Computed values

PBE0-D3(BJ) gives the gas-phase reaction Y(NEt2)3 → Y(NEt2)2 + NEt2 a r(Y-N), leaving ligand, reactant geometry of 2.173 Å, a total Mayer-Wiberg bond order to the leaving ligand of 0.83, a relaxed force constant of the dissociating bond of 200 N/m, a net Bader charge on the leaving group in the reactant of -0.69 e and a non-ZPE-corrected dissociation energy to fragments in their unrelaxed geometries of 368 kJ mol⁻¹. r2SCAN-D4//ωB97X-D3(BJ) predicts that gaseous SeO2F2 (name: difluorodioxoselenium) (remark: not checked against measurements) has a vertical IE of 12.77 eV, an adiabatic ionisation potential (AIP) of 12.42 eV, an electron affinity (vertical) of 0.83 eV and an E(neutral) − E(anion) at the anion's equilibrium geometry of 4.68 eV. r²SCAN predicts that polar orthorhombic (Pca21) Hf0.5Zr0.5O2 with Mn on 3.12% of the cation sites and compensating vacancies on 1.56% of the O sites (fully relaxed, one Zr16Hf15MnO63 SQS, uniform switching through the tetragonal P4_2/nmc structure) (remark: the same calculation in r2SCAN+rVV10 missed its lab check; real films switch at far lower fields) has a homogeneous-switching coercive field from the path's steepest slope, forward of 11.5 MV/cm and an E_c (intrinsic, max. path slope, backward) of 10.3 MV/cm. r2SCAN-D4//ωB97X-D3(BJ) predicts that the gas-phase dissociative ionization e⁻ + Y(MeCp)3 → Y(MeCp)2 + MeCp⁺ + 2 e⁻ (remark: not checked against measurements; a ground state's spin is unsure) has a thermochemical threshold E_th(0 K) of 11.62 eV. PBEsol+SOC + Boltzmann transport predicts that D022 Al3Hf(112) with one adsorbed C atom per cell (surface cell area 116 Å²) (remark: the same calculation in r2SCAN missed its lab check on pure metals) has a 1 - p (0 for a specular surface) of 0.909, a surface-scattering contribution to the resistivity–thickness product per surface, thick-film limit, averaged over current directions of 24.31 μΩ cm nm, an excess resistivity × film thickness per surface, thick-film limit, for current flow along [11-1] of 30.22 μΩ cm nm, an excess resistivity × film thickness per surface, thick-film limit, for current flow along [1-10] of 18.40 μΩ cm nm, a non-specular (diffuse) scattering cross section per defect of 22.2 Å² and a defect-induced increase in the resistivity-thickness product, scaled to a defect density of 1 nm⁻² of 5.92 μΩ cm nm. ωB97M-V//ωB97X-D3(BJ) gives gaseous Zr(SiMe3)Cl3 (name: trichloro(trimethylsilyl)zirconium) (remark: not checked against measurements) a vertical IE of 8.55 eV, an adiabatic ionisation potential (AIP) of 7.90 eV, an electron affinity (vertical) of 1.11 eV, an EA_ad of 1.62 eV and an E(neutral) − E(anion) at the anion's equilibrium geometry of 2.04 eV. scalar-relativistic Hartree-Fock predicts that a pair of neutral Br and Ru atoms in vacuum (lowest-energy state found, with respect to the isolated atoms) (remark: not checked against measurements) has an E_int at R = 0.3 Å of 9535.3 eV, an E_int at R = 0.35 Å of 6371.4 eV, an E_int at R = 0.4 Å of 4478.3 eV, an E_int at R = 0.45 Å of 3234.3 eV, an E_int at R = 0.5 Å of 2300.7 eV and an E_int at R = 0.6 Å of 1245.0 eV. transition-state theory on optB88-vdW//r2SCAN+rVV10 (no better than guessing on published processes) gives the initial uptake of MoCl5 after the inhibitor (dimethylamino)trimethylsilane (100 Pa; a layer with a one-molecule gap in each cell wherever it stays) on adsorbate-free TiN(100) paired with non-crystalline SiO2 bearing 4.1 OH per square nanometre (precursor gas at 10 Pa) (remark: r2SCAN+rVV10 missed its lab check on sticking probabilities; first steps on ideal surfaces, not a film's selectivity; one patch of a glass that a learned potential made; the slab has a lower form; this approach missed its lab check on selectivity) a decades of uptake selectivity, TiN(100) over SiO2, at 250 °C of 5.6. r²SCAN predicts that an α-In2Se3-type monolayer of Ga2Se3 (at +1% biaxial strain, uniform polarization reversal at fixed lattice) (remark: not checked against measurements; rough) has a barrier out of a deeper well on the path of 26 meV per 5-atom cell. LAK + Boltzmann transport with a constant mean free path gives ThCr2Si2-type BaRu2As2 (space group I4/mmm) (r2SCAN structure) (remark: the same calculation in r2SCAN missed its lab check) a low-field Hall coefficient R_0 for H ∥ a at T = 295 K of 5.83 ×10⁻¹⁰ m³/C, a low-field ordinary Hall coeff. (295 K, B ∥ c, n-type negative) of -3.04 ×10⁻¹⁰ m³/C and a direction-averaged ordinary low-field Hall coefficient R_H at 295 K (negative for electrons) of 2.87 ×10⁻¹⁰ m³/C. r2SCAN+rVV10 + transition-state theory with a kT/h prefactor gives a Si dangling bond (backed by two N and one O) near the interface of Si4O5N2 on Si(001) (4.1 Å into the amorphous Si4O5N2 from interface 1, total charge 0, reaction: Si-H + H′2 → Si-H′ + HH′) (remark: one path at one site in one model; not checked against measurements) a lg(k_f/s⁻¹), ZPE-corrected, at 125 °C of -11.7, a lg(k_f/s⁻¹), ZPE-corrected, at 400 °C of -1.4, a zero-point-corrected log10 of the reverse reaction rate in s⁻¹ at 125 °C of -25.7 and a zero-point-corrected log10 of the reverse reaction rate in s⁻¹ at 400 °C of -9.7. DD-PBE0 on r2SCAN+rVV10 geometries gives anatase TiO2:Si (1 Si_Ti per 8 f.u.) (biaxially strained (001) film, ε = -2%, space group P-42m) (remark: not checked against measurements; its symmetry isn't settled) a calculated band-gap energy of 3.39 eV.